[LAK on r²SCAN geometries] amorphous InGaZnO4, O atom (bonded to 1 In, 1 Ga and 1 Zn at 1.81 to 2.10 Å), defect-free, quenched sample 3 (remark: such values missed their lab check; a learned potential made the glass): ¹⁷O quadrupolar coupling constant C_Q = 4.52 MHz
[HSE06 on r²SCAN geometries] amorphous In-Zn oxide (In:Zn = 1:1), O atom (bonded to 3 In and 1 Zn; 2.67 Å from the defect) at an O vacancy holding two H (charge +2; as one H on metal and a hydroxyl; the missing O was bonded to 3 In and 1 Zn; nearest metals Zn at 1.9 Å, In at 2.2 Å, In at 2.2 Å, In at 2.7 Å and Zn at 3.3 Å) (remark: such values missed their lab check; a learned potential made the glass; the structure isn't a minimum in HSE06; the sign means little, as η is near 1): ¹⁷O quadrupolar coupling constant C_Q = 2.86 MHz
[HSE06 on r²SCAN geometries] amorphous In-Ga oxide (In:Ga = 3:1), O atom (bonded to 4 In; 3.61 Å from the defect) at interstitial H (charge -1; as H on metal; nearest metals In at 1.8 Å, In at 2.0 Å, Ga at 3.3 Å, Ga at 3.4 Å and Ga at 3.5 Å) (remark: such values missed their lab check; a learned potential made the glass; usually not the lowest form at this charge; includes a lasting rearrangement of the glass): ¹⁷O quadrupolar coupling constant C_Q = 1.82 MHz
[HSE06 on r²SCAN geometries] a-In–Ga–Zn–O with cation ratio In:Ga:Zn = 2:1:1, O atom (bonded to 3 In and 1 Zn; 3.50 Å from the defect) at an O vacancy (charge +2; the missing O was bonded to 2 In, 1 Ga and 1 Zn; nearest metals Zn at 2.2 Å, Ga at 2.4 Å, In at 2.4 Å, In at 2.6 Å and Zn at 3.5 Å) (remark: such values missed their lab check; a learned potential made the glass; the sign means little, as η is near 1): ¹⁷O quadrupolar coupling constant C_Q = 1.48 MHz
[HSE06 on r²SCAN geometries] a-In–Ga–Zn–O with cation ratio In:Ga:Zn = 10:1:1, O atom (bonded to 3 In; 3.04 Å from the defect) at an O vacancy (charge 0; the missing O was bonded to 4 In; nearest metals In at 2.0 Å, In at 2.0 Å, In at 2.5 Å, In at 3.0 Å and Zn at 3.4 Å) (remark: such values missed their lab check; a learned potential made the glass; it may ionize in a larger cell): ¹⁷O quadrupolar coupling constant C_Q = 4.24 MHz
[r2SCAN] In2O3 in the amorphous phase, O atom (bonded to 3 In at 2.03 to 2.18 Å), defect-free, quenched sample 2 (remark: such values missed their lab check; a learned potential made the glass): ¹⁷O quadrupolar coupling constant C_Q = 6.03 MHz, electric-field-gradient (EFG) asymmetry η = 0.46
[HSE06 on r²SCAN geometries] a-In–Ga–Zn–O with cation ratio In:Ga:Zn = 3:1:2, O atom (bonded to 1 Ga and 3 Zn; 3.57 Å from the defect) at interstitial H (charge -1; as a hydroxyl; nearest metals In at 2.7 Å, In at 2.8 Å, In at 2.8 Å, Ga at 2.9 Å and Zn at 3.3 Å) (remark: such values missed their lab check; a learned potential made the glass; it may ionize in a larger cell; metals trap two of the electrons, and in HSE06 such forms are almost never as stable as charge +1): ¹⁷O quadrupolar coupling constant C_Q = -2.55 MHz
[r²SCAN with semicore states] amorphous In-Ga oxide (In:Ga = 1:1), O atom (bonded to 2 In and 2 Ga at 1.82 to 2.45 Å), defect-free, quenched sample 1 (remark: such values missed their lab check; a learned potential made the glass): ¹⁷O quadrupolar coupling constant C_Q = -2.86 MHz